Simulation summary

- rhombohedral YCsSe2 in R-3m, #166: r2SCAN elastic shear modulus 23 GPa, Young's modulus 58 GPa
- cubic germanium(II) telluride in Fm-3m, #225: r2SCAN theoretical density 6.23 g/cm³, energy relative to the most stable decomposition products 70 meV atom⁻¹, cohesive energy (E_coh) 3.07 eV atom⁻¹ [expt.: density 5.97 g/cm³ (NaCl type, solid at the melting point); GeTe (R3m): cohesive energy 589 kJ/mol (heats of formation)]
- orthorhombic VUC2 in Pnma, #62: r2SCAN theoretical density 10.93 g/cm³, energy relative to the most stable decomposition products -35 meV atom⁻¹, cohesive energy (E_coh) 6.82 eV atom⁻¹, electronic density of states at the Fermi level N(E_F) 0.79 per eV per atom
- cuprite (red copper oxide): HSEsol formation energy from the elements -0.5 eV atom⁻¹ [expt.: formation enthalpy -168.6 kJ/mol (cuprite, 298 K)]
- trigonal AlCo4Fe in P3m1, #156: r2SCAN+rVV10 elastic shear modulus 110 GPa, Young's modulus 276 GPa
- CdAlSbSe in Pmn21: HSE06 calculated E_gap 1.4 eV
- L12 Fe3Pt in Pm-3m, (100) surface: r2SCAN surface energy σ 2.3 J m⁻²
- SrLa2SnO6 in R-3: r2SCAN+U ΔSCF (remark: in a strongly distorted host) Stokes shift of Ce(III) luminescence 1.06 eV